DFT results

At the RPBE ΔSCF on r²SCAN+rVV10 geometries level, a surface Mo atom (bonded to 10 Mo, and to F of the adsorbate; 0.1 Å above the adsorbate-free surface's top heavy atom) beside intact adsorbed HF on clean Mo(110) (surface coverage 0.89 nm⁻²) (remark: its lab check passed, but had no case like this; at best metastable, as a reacted form is lower) shows a Mo 3d5/2 BE (vs. E_F, one-point calibration to experiment) of 227.80 eV and a ΔBE(Mo 3d5/2) vs. the substrate peak of -0.10 eV.